HSE06 gives RbMnO4 (Pnma) a calculated band gap of 3.59 eV.